DFT results

trigonal GeSiBr (space group #164) was studied in r2SCAN, where its splitting between the lowest and next conduction bands at the conduction band minimum equals 0.55 eV, its smallest separation ΔE_min to the next band for near-edge hole states equals 0.00 eV, its hole effective mass in the lightest direction equals 0.37 m0, its effective hole mass mh* along the direction of largest mass equals 4.97 m0, its magnitude of the exchange splitting of the valence band edge equals 0.00 eV and its energy separation to the next band at the valence band maximum equals 0.00 eV.
hexagonal Li2GeS3 (space group #169) was studied in r2SCAN, where its splitting between the lowest and next conduction bands at the conduction band minimum equals 0.57 eV, its smallest separation ΔE_min to the next band for near-edge hole states equals 0.11 eV, its hole effective mass in the lightest direction equals 0.72 m0, its effective hole mass mh* along the direction of largest mass equals 3.73 m0, its magnitude of the exchange splitting of the valence band edge equals 0.00 eV and its energy separation to the next band at the valence band maximum equals 0.31 eV.
Within r²SCAN+rVV10, orthorhombic Zn2InOF5 (space group #65) is found to have a splitting between the lowest and next conduction bands at the conduction band minimum of 2.85 eV, a smallest separation ΔE_min to the next band for near-edge hole states of 0.75 eV, a hole effective mass in the lightest direction of 1.93 m0, a magnitude of the exchange splitting of the valence band edge of 0.00 eV and an energy separation to the next band at the valence band maximum of 1.02 eV.
MnV4S8 (space group F-43m) was studied in r2SCAN, where its splitting between the lowest and next conduction bands at the conduction band minimum equals 0.00 eV, its smallest separation ΔE_min to the next band for near-edge hole states equals 0.00 eV, its hole effective mass in the lightest direction equals 2.60 m0, its effective hole mass mh* along the direction of largest mass equals 2.60 m0, its magnitude of the exchange splitting of the valence band edge equals 0.95 eV and its energy separation to the next band at the valence band maximum equals 0.00 eV.